## tetragonal Mn2NiPd (space group No. 123)
SevenNet-l3i5 (machine-learned potential) results
remark: doubtful: it relaxed to a cell whose proportions differ from the given one's by over 8%
energy of mixing from MnPd and MnNi in the P4/mmm structure: 41.70 meV/atom